First-principles data

## 4H-SiC (P63mc), Mn on Si's site, 4H polytype, charge -2, spin 5/2, on the hexagonal site of Si, about C3v symmetry, nucleus: C with 3 Si at 1.81 to 1.82 Å and 1 Mn at 2.07 Å, 2.07 Å from the atom with the most spin
r2SCAN on HSE06 geometries results
remark: in a test radical the isotropic part was over 25% off the all-electron value
isotropic HFCC for ¹³C: -2.90 MHz
anisotropic ¹³C HFC A_aniso (A∥ = A_iso + 2A_aniso): 1.07 MHz